DFT results

r²SCAN gives SrTa2O6 (P42/mnm) an enthalpy of formation of -3.1 eV per atom. GGA-PBEsol gives MgF2 (P2/m) a net magnetization of 0.0 Bohr magnetons per atom. r²SCANh gives Mg45Cd3N32 (R3) an average volume per atom of 12 Å^3/atom. r²SCAN+rVV10 gives NbLi₂KS₄ (I-42m) a conduction-band effective mass of 1.82 m0.